Computed values

According to MS0, Hf2TaSe4Te2 (C2/m, monoclinic) (remark: doubtful: it includes the strain energy of another functional's geometry) has a formation energy per atom of -0.9 eV per atom.
At the PBEsol level, Zr4MnPdP2 (Pm, monoclinic) shows a formation energy per atom of -0.9 eV per atom.
At the r²SCAN level, BaZnCu2P2 (P-3m1, trigonal) shows a formation energy per atom of -0.5 eV per atom.
At the HSE06 level, AgCdGaTe3 (Cm, monoclinic) (Cm site ordering, fraction of unlike pairs = 57%) shows a formation energy per atom of -0.4 eV per atom.
According to r²SCAN, Sc6Bi2SbSe3 (C2/m, monoclinic) has a formation energy per atom of -1.4 eV per atom.
At the HSE06 level, Ni2SnCuIn2 (P-6m2, hexagonal) shows a formation energy per atom of 0.3 eV per atom.
At the PBEsol level, MnPt4Fe5 (P4/m, tetragonal) (remark: doubtful) shows a formation energy per atom of -0.1 eV per atom.
At the LDA level, Sn3Te4 (R-3m, rhombohedral) (remark: doubtful: it includes the strain energy of another functional's geometry) shows a formation energy per atom of -0.2 eV per atom.